intermetallic Y2Mg2Ru (space group I4/mmm) / r²SCAN / root-mean-square Fermi velocity 6.21 10⁵ m/s / ratio of the middle to the lowest plasma frequency 1.0
lanthanum ruthenium copper iodide La2RuCuI (space group R3m) / r²SCAN / root-mean-square Fermi velocity 2.46 10⁵ m/s / ratio of the middle to the lowest plasma frequency 1.2
D019 Fe3Sn (space group P6_3/mmc) / r²SCAN / root-mean-square Fermi velocity 5.09 10⁵ m/s / excess of the majority spin's squared plasma frequency over the minority's 19.6 eV²
calcium lanthanum zinc selenide Ca3La2Zn5Se4 (space group R-3m) / r²SCAN / root-mean-square Fermi velocity 2.77 10⁵ m/s / ratio of the middle to the lowest plasma frequency 6.8
platinum telluride PtTe (space group R-3m) / r²SCAN / root-mean-square Fermi velocity 8.74 10⁵ m/s / mean plasma frequency within the layers in r2SCAN 6.83 eV
barium gold indium nitride Ba6AuInN2 (space group P-6m2) / r²SCAN / root-mean-square Fermi velocity 3.00 10⁵ m/s
intermetallic Nb3Pt (space group Cm) / r²SCAN / root-mean-square Fermi velocity 1.86 10⁵ m/s
thorium manganese aluminum silicide ThMn2AlSi2 (space group Cmmm) / r²SCAN / root-mean-square Fermi velocity 3.09 10⁵ m/s / excess of the majority spin's squared plasma frequency over the minority's 0.0 eV²